Q: What does LAK on r2SCAN geometries give for an O atom (bonded to 3 In and 1 Zn at 2.05 to 2.45 Å) in amorphous InGaZnO4 (cooled at 270 K/ps) (defect-free, quenched sample 6) (remark: such values missed their lab check; a learned potential made the glass)?
A: The quadrupole coupling C_Q of ¹⁷O is 2.22 MHz.